1. glassy InGaZnO₄, O atom (bonded to 3 In; 2.93 Å from the defect) at an O vacancy with one H 4.0 Å away (charge -1; as H on metal; the missing O was bonded to 1 In, 1 Ga and 1 Zn; the metals nearest to the vacant site are Ga at 1.4 Å, In at 1.7 Å, Zn at 2.2 Å, Zn at 3.3 Å and In at 3.5 Å): LAK on r2SCAN geometries (remark: such values missed their lab check; a learned potential made the glass; metals trap two of the electrons, and in HSE06 such forms are almost never as stable as charge +1) C_Q(¹⁷O) 6.08 MHz
2. Ge atom inserted into amorphous Zr₄₁Si₁₁N₄₈, largest interstitial voids as initial sites, relaxed, arithmetic mean over sites: PBEsol on r2SCAN geometries (remark: the same calculation in r2SCAN missed its lab check; a learned potential made the glass; single hops understate the barrier to diffusion) Em of the easiest single hop 1.13 eV
3. HfO₄Zr (Pc), pair made of a H interstitial defect and Mg incorporated on the Hf sublattice, total spin moment of 0 μB in the +1 charge state and 1 μB in the 0 charge state: HISS (remark: one charge is never the lowest (negative U); one vibration describes it poorly; the host also self-traps holes; such barriers missed their lab check, and real ones can be far lower) classical barrier for hole capture at charge state 0 (configuration-coordinate diagram) 0.55 eV
4. a Si dangling bond (backed by three C) with added SH near the interface of SiO2 on the polar faces of 4H-SiC (model 3), 0.7 Å into the 4H-SiC from interface 1, the Si face, (0001), of 4H-SiC against SiO2: HSE06 (remark: one site in one model; the site was built around H, so may be tight; a lower structure may be missing; its depth differs with its charge; not checked against measurements) Eb (positive if bound) relative to an isolated SH radical at fixed charge 0 3.33 eV, binding energy (positive if bound) relative to a free SH radical (Fermi level at the VBM of 4H-SiC) 1.79 eV, binding energy (positive if bound) relative to a free SH radical (Fermi level at mid-gap of 4H-SiC) 3.33 eV, binding energy (positive if bound) relative to a free SH radical (Fermi level at the CBM of 4H-SiC) 3.03 eV
5. Si(111), with one OH on each top Si atom, ordered monolayer of the aminosilane C8H21NSi (O-H* + R-SiMe2(NMe2) → O-SiMe2R* + HNMe2, R = butyl): optB88-vdW on rev-vdW-DF2 geometries (remark: this kind of calculation missed its lab check) molecular areal density of lowest energy per molecule (candidates 2.23, 2.61 and 3.13) 2.23 molecules/nm²
6. 4H-SiC (P63mc), Ga on Si's site next to O on C's site, 4H polytype, charge +1, on the Si site with 4 C at 1.89 to 1.90 Å and the C site with 4 Si at 1.88 to 1.90 Å, atom: O with 3 Si at 1.91 Å and 1 Ga at 2.30 Å, part of the defect: r2SCAN net Bader charge on O in the ground state -1.65 e
7. AlAs₈Ga₇ (F-43m), H interstitial defect, alloy with an ordered atomic arrangement: DD-RSH-CAM minimum H–As interatomic distance in charge state +1 1.53 Å, minimum H–Al interatomic distance in charge state -1 1.72 Å
8. InAlP2 (P-4m2), Cu on Al's site: HSE06 minimum Cu–P interatomic distance in charge state 0 2.30 Å, Cu displacement from the ideal lattice site, charge state 0 0.09 Å, minimum Cu–P interatomic distance in charge state -1 2.34 Å, Cu displacement from the ideal lattice site, charge state -1 0.01 Å, minimum Cu–P interatomic distance in charge state -2 2.33 Å, Cu displacement from the ideal lattice site, charge state -2 0.00 Å
9. the reaction Ru(EtCp)2* → Ru(cyclo[C(CHCH3)CHCHCHCH])(EtCp)* + H* on Al-terminated RuAl(100) precovered with 2.5 CH3 per nm², 1.61 nm² cell: harmonic transition-state theory on RPBE//rev-vdW-DF2 (remark: any barrier to entering the layer is left out; may be too fast, as any rise to the separated fragments isn't counted) decadic logarithm of the reactive sticking coefficient at 300 °C in the absence of blocking by the layer -21.3
10. H₂SO₅-induced oxidation in water of the Si–Ge linkage in a SiH₃–GeH₃ cluster representing SiGe, microsolvated by 3 additional waters, 1 M etchant with its components preassociated, oxidation in a single step: r2SCAN-D4/SMD//B3LYP-D4 (remark: this method missed its lab check; the change with temperature is unreliable; another saddle is lower in this method; ωB97M-V's barriers for Ge and SiGe are far above those from measured etch rates) per-bond log10 TST rate (rate in s⁻¹) for 1 M preassociated etchant at T = 80 °C -1.9, per-bond log10 TST rate (rate in s⁻¹) for 1 M preassociated etchant at T = 130 °C -1.2
11. amorphous indium zinc oxide with an atomic In:Zn ratio of 1:2, O atom (bonded to 1 In and 3 Zn; 3.60 Å from the defect) at interstitial H (charge -1; as a hydroxyl; nearest metals Zn at 2.2 Å, Zn at 2.4 Å, Zn at 2.5 Å, In at 2.7 Å and In at 2.7 Å): r2SCAN (remark: not checked against measurements; a learned potential made the glass; metals trap two of the electrons, and in HSE06 such forms are almost never as stable as charge +1; includes a lasting rearrangement of the glass; without the cell's charged background, about 0.2 eV higher per unit of positive charge; with the core hole its sign may differ) O 1s binding energy shift in the initial-state approximation, relative to the O mean in the pristine film -0.44 eV, initial-state O 1s core-level shift (CLS) from the same atom's binding energy in the pristine structure -0.43 eV
12. monoclinic HfO₂, pair made of Sr incorporated on the Hf sublattice and S incorporated on the O sublattice, charge +1, spin 1/2, on the O site with 3 Hf at a mean 2.08 Å, about C1 symmetry, nucleus: Hf with 7 O at 2.09 to 2.25 Å and 1 S at 2.57 Å, 2.57 Å from the atom with the most spin: PBEsol on HSE06 geometries (remark: this charge is never the stable one; the isotropic part lacks core polarization) Hf-177 isotropic HFCC -5.28 MHz, ¹⁷⁷Hf dipolar HFC A_dip (A∥ = A_iso + 2A_dip) 0.35 MHz